We ran HSEsol on CuGeZr2 (space group P4/mmm) (lattice parameters set to Ti2CuGe values) and found that its computed energy gap is 0.0 eV.

When barium tungstate (space group P2_1/m) is calculated with hybrid DFT (HSE06), the computed energy gap is 3.9 eV.

When Ta3C2P (space group P63/mmc) (on the lattice of Zr3C2P) is calculated with HSE12s, the computed energy gap is 0.0 eV.

When CaCu4In (space group F-43m) is calculated with DFT (PBEsol), the computed energy gap is 0.0 eV.

When Cu3TaTi2 (space group Pmmm) (lattice parameters set to Ti2TaAl3 values) is calculated with DFT (PBEsol), the computed energy gap is 0.0 eV.

We ran DSH on Li2O4PTl (space group I-42m) (uniaxial [100] strain of -0.5%) and found that its computed energy gap is 5.7 eV.

When Rh3V2 (space group Immm) (at 16 GPa) is calculated with PBEsol+DMFT, the computed energy gap is 0.0 eV.

When Al2Ir3Mn (space group P-3m1) is calculated with PBEsol+DMFT, the computed energy gap is 0.0 eV.

When Sc3Zn2Ga (space group P4/mmm) is calculated with hybrid DFT (HSE06), the computed energy gap is 0.0 eV.

When unstrained WSe2 (layer-type, P63/mmc) is measured, the band gap is 1.2 eV. We ran evGW@r2SCAN on 2H-WSe2 (space group P63/mmc) (+4.5% biaxial strain in the (0001) plane) and found that its computed energy gap is 0.9 eV.

When Ag3Hf2Rh (space group P4mm) is calculated with DFT (PBEsol), the computed energy gap is 0.0 eV.

When CdS7SeZn7 (space group P3m1) is calculated with hybrid DFT (HSE06), the computed energy gap is 1.8 eV.